clean stepped Si(001)-2×1 with rebonded SB steps, reaction H2O(g) → OH* + H* (dissociative adsorption) at the two atoms of the upper terrace's last dimer (bare Si and bare Si), 4.73 nm² slab cell
functional: transition-state theory on rev-vdW-DF2//r2SCAN+rVV10
remark: r2SCAN+rVV10 missed its lab check on barriers; the steps were kept buckled, though a level form with spins is lower in some methods
log10 of the rate constant in s⁻¹ from the adsorbed state at 1000 °C: 11.4

α-cristobalite SiO2(101) with 4.9 single silanols per nm², reaction O-TaCl4* + BH3 → O-TaHCl3* + BH2Cl (ligand swap with a co-reactant; following O-H* + TaCl5 → O-TaCl4* + HCl; the grafted Ta is bonded to one O and one OH of the surface), 1.63 nm² cell
functional: transition-state theory on rev-vdW-DF2//r2SCAN+rVV10
remark: not checked against measurements; the products lie above the transition state; the saddle may be that of another motion
log10 of the rate constant in s⁻¹ from the adsorbed state at 300 °C: 5.8
log10 of the rate constant in s⁻¹ from the adsorbed state at 400 °C: 7.2

Si(001)-(2×1) with first-layer atoms of Ge and all other surface sites capped by H, reaction SiHCl* → Si* + HCl(g) (elimination from an adsorbed fragment; the group's Cl leaves with one of its own H atoms) bridging the two atoms of one dimer (Ge and Ge), 2.36 nm² slab cell
functional: transition-state theory on rev-vdW-DF2//r2SCAN+rVV10
remark: not checked against measurements
log10 of the rate constant in s⁻¹ at 400 °C: -3.5
log10 of the rate constant in s⁻¹ at 600 °C: 0.5
log10 of the rate constant in s⁻¹ at 800 °C: 3.0
log10 of the rate constant in s⁻¹ at 1000 °C: 4.7